First-principles data

According to HSE06, Ge on Zr's site next to Si on Zr's site in monoclinic ZrO2 (space group P21/c) (charge +1, spin 1/2, about C1 symmetry, nucleus: Zr with 7 O at 2.00 to 2.44 Å, 2.12 Å from the atom with the most spin) has a quadrupole interaction constant eQV_zz/h for zirconium-91 of 40.6 MHz, a η_Q of 0.37, a N↑ − N↓ in the atom's Voronoi cell of -0.015 electrons, an integrated s spin density inside the atomic PAW sphere of -0.003 electrons, a net p-electron spin within the atom's projector augmented-wave sphere of -0.001 electrons and a N_d↑ − N_d↓ in the atom's PAW sphere of -0.010 electrons.